Calculated properties

Q: What does DFT (PBEsol) give for AuNa2Cl (Fm-3m)?
A: The calculated energy gap is 1.5 eV.

Task: estimate the r2SCAN+D3(BJ)-ATM result for ScNbO4 (C2/m) (remark: doubtful: it includes the strain energy of another functional's geometry).
Answer: formation enthalpy -3.4 eV/atom

Q: What does hybrid DFT (HSE06) give for GaAl4PSb4 (R3m) (+1% biaxial strain in the (0001) plane)?
A: The calculated min. direct gap is 0.752 eV.

Task: estimate the hybrid DFT (HSE06) result for ZrNa2RbKTe4 (P2).
Answer: calculated energy gap 2.6 eV

Q: What does DFT (LDA) give for magnesium carbodiimide (R-3m) (4 GPa)?
A: The volume is 10 Å3/atom.

Task: estimate the DFT (PBEsol) result for trirutile-type nickel tantalate.
Answer: formation enthalpy -2.4 eV/atom

Q: What does DFT (PBEsol) give for TiHf5S6 (P-62m) (+2% biaxial strain parallel to (0001))?
A: The volume is 17 Å3/atom.

Task: estimate the WC result for Zr4Hf (Immm) (+2% biaxial strain parallel to (010)).
Answer: electronic density of states near the Fermi level (within about 0.2 eV) 0.961 states/eV per atom